DFT results

Q: What does RPBE//rev-vdW-DF2 give for the elementary step CH₂CH* + * → CH₂* + CH* on Ir(100) (remark: not checked against measurements)?
A: The energy change of the surface reaction, each species adsorbed on its own is -0.47 eV.

Task: estimate the r²SCAN+rVV10 result for the reaction Si-O + NH3 → Si-NH2 + H-O of one molecule with one Si-O bond in amorphous ZrSiO4 (at one 1.68 Å bond picked as typical, with the attacked Si bonded to 4 O, and the leaving O to 2 Si and 1 Zr at angles of 87° and 123° to the bond) (remark: this method missed its lab check on reaction energies; a learned potential made the glass; other bonds change too; the search is unsure in glasses with a metal).
Answer: reaction energy ΔE referenced to the isolated molecule and the bare glass, negative if favorable 0.90 eV